Al3Ga3N5As [Cm, #8] (under biaxial strain of +2% in the (001) plane) was studied in GGA-PBE, where its density of states within about 0.4 eV of the Fermi energy equals 0.043 states/eV per atom, its energy relative to the unstrained structure equals 8.473 meV atom⁻¹ and its avg. in-plane stress (+ = tension) equals 5.229 GPa.
Within PBE+D3(BJ), Nb3VS4Se4 [P-3m1, #164] (under biaxial strain of +2% in the (0001) plane) is found to have a density of states within about 0.4 eV of the Fermi energy of 0.589 states/eV per atom, a spin polarisation in the vicinity of the Fermi level of 8.38 %, a maximum site-projected spin moment of 0.817 Bohr magnetons, an energy relative to the unstrained structure of 7.045 meV atom⁻¹ and an avg. in-plane stress (+ = tension) of 2.992 GPa.
Within MS2, B2 lithium auride is found to have a density of states within about 0.4 eV of the Fermi energy of 0.237 states/eV per atom.
Within GGA-PBEsol, Fe3CoPd4Ni4 [Pmm2] (+1.6% biaxial strain in the (001) plane, other dimensions held) is found to have a density of states within about 0.4 eV of the Fermi energy of 0.874 states/eV per atom, a spin polarisation in the vicinity of the Fermi level of -61.19 %, a maximum site-projected spin moment of 3.127 Bohr magnetons, an energy relative to the unstrained structure of 8.946 meV atom⁻¹ and an avg. in-plane stress (+ = tension) of 6.834 GPa.
Within r²SCAN+rVV10, V2Mo2S7Se [Pm, #6] is found to have a density of states within about 0.4 eV of the Fermi energy of 0.181 states/eV per atom, a spin polarisation in the vicinity of the Fermi level of -38.94 % and a maximum site-projected spin moment of 0.968 Bohr magnetons.
InNbC2 [P3m1] (P3m1 order with 38% unlike pairs) was studied in GGA-PBE, where its density of states within about 0.4 eV of the Fermi energy equals 0.173 states/eV per atom.
Au4In7Sb [R3m] was studied in WC, where its density of states within about 0.4 eV of the Fermi energy equals 0.365 states/eV per atom.
Within GGA-PBE, Li6FeCl8 [Fm-3m] (remark: doubtful) is found to have a density of states within about 0.4 eV of the Fermi energy of 0.256 states/eV per atom and a spin polarisation in the vicinity of the Fermi level of -100 %.
Within GGA-PBEsol, Hf3CN2 [P-3m1, #164] (in the Ti3CN2 lattice) is found to have a density of states within about 0.4 eV of the Fermi energy of 0.206 states/eV per atom.
Co3Rh3ScP4 [Pm, #6] (uniaxially strained by -3.6% along [010], zero transverse strain) was studied in GGA-PBEsol, where its density of states within about 0.4 eV of the Fermi energy equals 0.573 states/eV per atom and its tension-positive uniaxial stress equals -13.53 GPa.
ordered Pt2Ge0.25Si0.75 [P2/m, #10] (under biaxial strain of +0.5% in the (001) plane) was studied in GGA-PBE, where its density of states within about 0.4 eV of the Fermi energy equals 0.280 states/eV per atom, its energy relative to the unstrained structure equals 0.762 meV atom⁻¹ and its avg. in-plane stress (+ = tension) equals 1.511 GPa.
Within GGA-PBEsol, spinel Ti2MgO4 (under biaxial strain of -0.8% in the (001) plane) is found to have a density of states within about 0.4 eV of the Fermi energy of 0.564 states/eV per atom, an energy relative to the unstrained structure of 0.972 meV atom⁻¹ and an avg. in-plane stress (+ = tension) of -1.651 GPa.
VNb3O8 [Cmmm, #65] (-1.2% [001] uniaxial strain) was studied in r²SCAN, where its density of states within about 0.4 eV of the Fermi energy equals 0.283 states/eV per atom, its spin polarisation in the vicinity of the Fermi level equals 54.29 %, its maximum site-projected spin moment equals 2.166 Bohr magnetons, its energy relative to the unstrained structure equals 1.420 meV atom⁻¹ and its tension-positive uniaxial stress equals -3.043 GPa.
Within PBE+D3(BJ), Zr4SSe6Te [P3m1, #156] (under biaxial strain of -0.5% in the (0001) plane) is found to have a density of states within about 0.4 eV of the Fermi energy of 0.184 states/eV per atom, an energy relative to the unstrained structure of 0.451 meV atom⁻¹ and an avg. in-plane stress (+ = tension) of -0.627 GPa.
Within GGA-PBE, Co9WTaTi [P4mm, #99] is found to have a density of states within about 0.4 eV of the Fermi energy of 0.997 states/eV per atom.
Within r²SCAN, Sn3WTe8 [P-6m2, #187] is found to have a density of states within about 0.4 eV of the Fermi energy of 0.531 states/eV per atom.